First-principles data

When tetragonal LaYAl₂O₆ in P4/mmm, tetragonal (at 7.5 GPa) is calculated with GGA-PBE, the electron effective mass is 0.51 mₑ. When cubic Sn₂HfTiO₆ in Fm3̄m, cubic (same cell size and shape as Pb₂HfTiO₆) is calculated with LDA, the electron effective mass is 0.24 mₑ. When monoclinic Ga₆P₂As₃Sb in Cm, monoclinic is calculated with r²SCAN+D3(BJ), the electron effective mass is 0.09 mₑ. When monoclinic GeCTe₄ in Cc, monoclinic is calculated with optB86b-vdW, the electron effective mass is 0.52 mₑ. We ran LDA on orthorhombic Na₃LiZn₂S₄ in Imm2, orthorhombic (at 10 GPa) and found that its electron effective mass is 0.26 mₑ. We ran r²SCAN on tetragonal zirconium orthogermanate (ZrGeO₄) in I4̄m2, tetragonal and found that its electron effective mass is 0.61 mₑ. We ran mBJ on orthorhombic B₃N₂P in Imm2, orthorhombic (uniaxially strained by -1.6% along [100]) and found that its electron effective mass is 0.36 mₑ. We ran GGA-PBE on monoclinic RuFeSe₄ in P2/m, monoclinic and found that its electron effective mass is 1.35 mₑ. We ran r²SCAN on GaAl6P7 in Cm (-3% biaxial strain in the (010) plane) and found that its electron effective mass is 0.33 mₑ. When orthorhombic Sr₂HfTiO₆ in Pmm2, orthorhombic is calculated with r²SCAN, the electron effective mass is 1.34 mₑ. When tetragonal InSc₂AlN₄ in P4̄m2, tetragonal is calculated with GGA-PBE, the electron effective mass is 0.30 mₑ. When orthorhombic TiF₂Cl₂ in Cmmm, orthorhombic (biaxial ε_∥ = +0.5%, (010) plane) is calculated with rev-vdW-DF2 (remark: doubtful), the electron effective mass is 1.49 mₑ. When monoclinic Sc₄GaAl₃N₈ in Pm, monoclinic (uniaxially strained by -2% along [100]) is calculated with GGA-PBEsol (remark: doubtful), the electron effective mass is 0.21 mₑ. We ran GGA-PBE on monoclinic palladium diphosphide (PdP₂) in C2/c, monoclinic (biaxial ε_∥ = +1%, (001) plane) and found that its electron effective mass is 0.20 mₑ. We ran GGA-PBEsol on monoclinic ordered Al₀.₅In₀.₅N in Cm, monoclinic (biaxial ε_∥ = -0.75%, (001) plane) and found that its electron effective mass is 0.17 mₑ. When trigonal ordered MoSe₁.₅Te₀.₅ in P3̄m1, trigonal is calculated with optB86b-vdW (remark: doubtful), the electron effective mass is 0.77 mₑ. We ran r²SCAN+rVV10 on h-boron nitride in P6₃/mmc, hexagonal (at 1.5 GPa) and found that its electron effective mass is 0.49 mₑ. When a sheet of Ge₄P₂BrCl (uniaxially strained in-plane by +3%, normal to a shortest lattice vector) is calculated with LDA, the electron effective mass is 0.55 mₑ. We ran GGA-PBE on Ge5SiN8 in Pm (at 20 GPa) and found that its electron effective mass is 0.33 mₑ. We ran GGA-PBEsol on cubic barium zirconium oxide in Pm3̄m, cubic and found that its electron effective mass is 0.48 mₑ. We ran GGA-PBE on monoclinic ordered Ge₀.₃₁₂₅Si₀.₆₈₇₅ in Pm, monoclinic (biaxial ε_∥ = +1%, (001) plane) and found that its electron effective mass is 0.28 mₑ. We ran GGA-PBEsol on orthorhombic Ba₂SrTi₃O₉ in Cmmm, orthorhombic (at 5 GPa) and found that its electron effective mass is 0.55 mₑ. When monoclinic Ca₂Bi₂O₅ in P2₁/c, monoclinic is calculated with GGA-PBEsol, the electron effective mass is 0.79 mₑ. We ran GGA-PBEsol on orthorhombic Sr₂BiTaO₆ in Pmm2, orthorhombic and found that its electron effective mass is 2.21 mₑ. We ran GGA-PBEsol on Pb2Se2VO8Cl in P21 (+0.75% shear strain between [010] and [100]) (remark: doubtful) and found that its electron effective mass is 2.07 mₑ. We ran revPBE on β-trisilicon tetranitride in P6₃/m, hexagonal (uniaxially strained by +3.6% along [11̄00]) (remark: doubtful) and found that its electron effective mass is 0.71 mₑ. Measurements on Si3N4 (amorphous) find an electron mass of 0.5 m_e (film, approximate value). When tetragonal Ruddlesden-Popper Sr₃Hf₂O₇ (uniaxially strained by +1% along [110]) is calculated with GGA-PBEsol, the electron effective mass is 0.49 mₑ. When cubic Sr₂HfPbO₆ in Fm3̄m, cubic (at 1.5 GPa) is calculated with mBJ, the electron effective mass is 0.43 mₑ. We ran GGA-PBEsol on spinel CdY2S4 in Fd-3m and found that its electron effective mass is 0.22 mₑ. We ran GGA-PBE on monoclinic ZrGe₃O₈ in Pm, monoclinic and found that its electron effective mass is 0.57 mₑ. When La2TaNbO8 in P2 (on the lattice of Lu2TaNbO8) is calculated with r²SCAN, the electron effective mass is 1.97 mₑ. We ran LAK on HfTiO4 in Pmmm (remark: doubtful) and found that its electron effective mass is 0.95 mₑ.